Compound  Case  Theory  Remark  Result
Si(100)-(2×1), with one NH2 and one H on each dimer, and every NH2 on the same side of the row  reaction Si-H* + Ru(tmm)(CO)3 → Si-Ru(CO)3(tmm·H)* (Ru(tmm)(CO)3 = tricarbonyl(trimethylenemethane)ruthenium) at a full inhibitor layer of butanethiol (bound by BuSH + NH2* → C4H9S* + NH3; 3.4 per nm²), less one molecule per cell,, 1.18 nm² cell  optB88-vdW//r2SCAN+rVV10  not checked against measurements  reaction energy with the products still adsorbed, referenced to the separated reactants -0.29 eV
(101) face of α-cristobalite (SiO2) bearing 4.9 NH2 groups per square nanometer  reaction Mo(CO)6 → Mo(CO)5* + CO, 1.63 nm² cell  rev-vdW-DF2//r2SCAN+rVV10  not checked against measurements; the slab has a lower form; the surface is metastable, as it has a lower form  reaction energy with the products still adsorbed, referenced to the separated reactants 0.08 eV; ΔE, separated reactants → separated products 0.12 eV; energy of desorption of the volatile product 0.04 eV
amorphous HfO2 surface bearing 6.7 OH groups per nm²  reaction O-H* + HfCl4 → O-HfCl3* + HCl at a full inhibitor layer of butyltrihydroxysilane (bound by Si(nBu)(OH)3 + OH* → SiC4H11O3* + H2O; 4.2 per nm²), 1.19 nm² cell  optB88-vdW//r2SCAN+rVV10  not checked against measurements; one patch of a glass that a learned potential made; other bonds change too; the reference layer relaxed to a lower form  ΔE, separated reactants → separated products 0.28 eV
TiN(111), with a full layer of NH in the places of the next N  reaction N-H* + HfCp(NMe2)3 → N-Hf(C5H5)(NMe2)2* + HNMe2 (HfCp(NMe2)3 = (cyclopentadienyl)tris(dimethylamido)hafnium), 0.93 nm² cell  optB88-vdW//r2SCAN+rVV10  not checked against measurements; the gaseous product is hardly bound there  reaction energy with the products still adsorbed, referenced to the separated reactants 0.32 eV
bare Ru(0001)  reaction CCTBA → Co2(CO)5(C6H10)* + CO* (CCTBA = dicobalt hexacarbonyl tert-butylacetylene) at a full inhibitor layer of aniline (bound by aniline → C6H6N* + ½ H2; 1.9 per nm²), 1.57 nm² cell  r2SCAN+rVV10  not checked against measurements; other bonds change too  reaction energy with the products still adsorbed, referenced to the separated reactants -4.68 eV
W(110)-(2×1)-O (0.5 ML, threefold hollow sites)  reaction [C4H9S]* + HfCl4 → Cl* + [C4H9S]HfCl3* at a full inhibitor layer of butanethiol (bound by BuSH → C4H9S* + ½ H2; 5.3 per nm²), less one molecule per cell,, 1.70 nm² cell  r2SCAN+rVV10  not checked against measurements; the reference layer relaxed to a lower form  reaction energy with the products still adsorbed, referenced to the separated reactants -0.98 eV; ΔE, separated reactants → separated products 1.32 eV
OH-terminated a-MoO3 (4.1 OH/nm²) as a model for molybdenum native oxide  reaction Ru(tmm)(CO)3 → Ru(tmm)(CO)2* + CO (Ru(tmm)(CO)3 = tricarbonyl(trimethylenemethane)ruthenium), 1.46 nm² cell  r2SCAN+rVV10  not checked against measurements; one patch of a glass that a learned potential made  reaction energy with the products still adsorbed, referenced to the separated reactants 0.23 eV; ΔE, separated reactants → separated products 0.41 eV
β-Si3N4(0001) with 6.0 OH and 6.0 NH per nm², carrying the product of O-H* + Ru(PhEt)(Et-chd) → O-Ru(PhEt)(Et-chd·H)*  reaction Ru(PhEt)(Et-chd·H)* + H2 → Ru(Et-chd·H)(H2)* + PhEt (with further changes of bonds), 1.50 nm² cell  r2SCAN+rVV10  not checked against measurements; other bonds change too; the slab has a lower form  ΔE, separated reactants → separated products -0.15 eV
distorted cubic TaN(100), bare  reaction BuSH → SH* + C4H9* (BuSH = butanethiol), 1.54 nm² cell  rev-vdW-DF2//r2SCAN+rVV10  not checked against measurements; a structure isn't fully relaxed; its electronic state is in doubt; the ideal slab's distortion is peculiar to this cell  reaction energy before product desorption, relative to the separated reactants, with the surface annealed -2.60 eV